{"formula": "dititanium nitride", "sg": "P4_2/mnm", "case": "Rh impurity, rich limits set by the pure elements or spontaneous vacancies, ignoring other compounds", "xc": "RPBE on r2SCAN geometries", "remark": "the same calculation in r2SCAN missed its lab check", "Q (V_Ti mechanism, equilibrium, Ti-rich, from the most stable site) [eV]": 5.11, "equilibrium E_a for Ti-vacancy-assisted diffusion from the ground-state site, N-rich [eV]": 3.34}
{"formula": "RuTi", "sg": "Pm-3m", "case": "Li impurity, rich limits set by the pure elements or spontaneous vacancies, ignoring other compounds", "xc": "PBEsol on r2SCAN geometries", "remark": "the same calculation in r2SCAN missed its lab check; may not be converged with the cell's size; this route is in doubt", "equilibrium E_a for Ti-vacancy-assisted diffusion from the ground-state site, Ru-rich [eV]": 5.37, "Q (V_Ti mechanism, equilibrium, Ti-rich, from the most stable site) [eV]": 8.04}